Q: What does DFT-PBEsol give for amorphous solid Ta48Ti12N40 (amorphized by a melt-quench cycle) (remark: one sample is partly crystalline; a learned potential made the glass)?
A: The minimum Ti–Ti interatomic distance is 2.59 Å, the minimum Ti–N nearest-neighbour separation is 1.89 Å, the minimum Ti–Ta nearest-neighbour separation is 2.47 Å, the minimum N–N interatomic distance is 2.49 Å, the minimum N–Ta nearest-neighbour separation is 1.97 Å and the minimum Ta–Ta interatomic distance is 2.65 Å.

Task: estimate the DFT-PBEsol result for randomly placed Ti atoms on W sites in W [Im-3m] (3.0 per 100 lattice sites).
Answer: shortest Ti–Ti distance 2.74 Å, d_min(Ti–W) 2.72 Å and shortest W–W distance 2.70 Å